DFT results

Crystal & Space group & Method & Result \\
\hline
SnMgCa & Pnma, orthorhombic & vdW-DF-cx & DOS within ~0.4 eV of EF 0.180 states/eV per atom \\
Pt₃NiBa₈ & R3̄m, rhombohedral & DFT-PBEsol & DOS within ~0.4 eV of EF 0.618 states/eV per atom; polycrystalline shear modulus in the Voigt-Reuss-Hill approximation 7.07 GPa; VRH-averaged elastic modulus E 18.31 GPa; C11 35.43 GPa; C12 13.05 GPa; C13 8.69 GPa \\
Ta5MoN6 & P-62m & optB88-vdW & DOS within ~0.4 eV of EF 0.258 states/eV per atom \\
Al₂NiRu₂ & I4mm, tetragonal & DFT (r2SCAN) & DOS within ~0.4 eV of EF 1.011 states/eV per atom \\